Calculated properties

compound	space group	system	functional	remark	result
Sc5AgSeS7	R3m	-	DD-r2SCANH	-	theoretical smallest direct gap 2.595 eV
Li₂KICl₂	I4̄2m	lattice parameters set to Li₂TlICl₂ values	DFT-PBEsol	doubtful	hole mass (harmonic mean over directions) 1.850 m_e
zirconium nickel palladium phosphide (Zr₄NiPd₃P₄)	Fmm2	-	r2SCAN+rVV10	-	theoretical band gap 0.00 eV
Ge₂Si	I4/mmm	I4/mmm symmetry prior to optimization	PET-MAD-S 1.6 (machine-learned potential)	doubtful: it relaxed to a cell whose proportions differ from the given one's by over 8%	volume 19.2 Å³/atom